Rb2ZnSnSe4 (I-42m) was studied in r²SCAN, where its net moment equals 0.0 μB per atom.

CaSiAs2 (Pna2_1) was studied in HSE, where its calculated band gap equals 2.0 eV.

Al8C5S2 (R-3m) was studied in HSE06+D3, where its calculated band gap equals 2.1 eV.

Within HSE, HgGa2Si6Se2 (P-3m1) is found to have a complexity factor of the electrons in HSE06 of 12.3, an electron mass in HSE06, in the lightest direction of 0.24 mₑ, an electron mass in HSE06, in the heaviest direction of 5.27 mₑ, a least vertical distance from the electrons' band to the next, near its edge, in HSE06 of 0.06 eV, an assured complexity factor of the electrons in HSE06 of 12.3 and an assured density-of-states mass of the electrons in HSE06 of 1.86 mₑ.

Within LDA, the (011) surface of Sn2SbAs3 (Immm) is found to have a work function of 4.8 eV.

The (0001) surface of Tm3O4F (R-3m) was studied in r²SCAN, where its surface energy equals 0.5 J/m².

The (1 1 1) surface of antiperovskite La3InO (Pm-3m) was studied in r²SCAN, where its surface energy equals 1.0 J/m².

Within r²SCAN with the coupling to phonons, TiAlB4 (P6/mmm) is found to have a Sommerfeld coefficient γ in r2SCAN of 5.70 mJ/(mol K²).

Within r²SCAN, BeP2 (P2_1/c) is found to have an energy of formation of -0.4 eV per atom.

The (100) surface of Ca2MgN2 (P21/c) was studied in r²SCAN, where its ionization potential equals 2.1 eV.

Within r²SCAN+rVV10, BiMgCdAlTe2 (P3m1) is found to have an energy of formation of -0.5 eV per atom.

Within r²SCAN, MoRu3Os4 (P-6m2) is found to have a shear modulus of 230 GPa and a Young's modulus of 572 GPa.